DFT results

Formula  Symmetry  System  Theory  Remark  Result
monoclinic ZrO2  P21/c  C on O's site next to Si on Zr's site, charge +3, spin 1/2, on the O site with 3 Zr at a mean 2.09 Å, about C1 symmetry, nucleus: Zr with 7 O at 2.05 to 2.46 Å, 3.21 Å from the atom with the most spin  hybrid DFT (HSE06)  -  ⁹¹Zr quadrupole coupling constant C_Q -37.5 MHz; η 0.40; Voronoi spin population of the atom 0.015 electrons; PAW-sphere s spin population of the atom 0.005 electrons; atomic p spin population ρ_p (PAW sphere) 0.001 electrons; d-projected spin magnetization within the atom's PAW sphere 0.010 electrons
gas-phase reaction MoCp2 + cyclo[NHSiH2NHSiH2] → MoH(cyclo[NSiH2NHSiH2])Cp2  -  second reactant: a molecular model of a silazane ring of two Si; surface modeled: silicon nitride  ωB97X-D3(BJ)  a structure keeps a stray imaginary mode  activation entropy ΔS‡ at 298 K and 1 bar (triplet pathway, relative to isolated reactants) -159.7 J/(mol K); ZPE correction to ΔH‡ (triplet surface, relative to separated reactants) -5.1 kJ mol⁻¹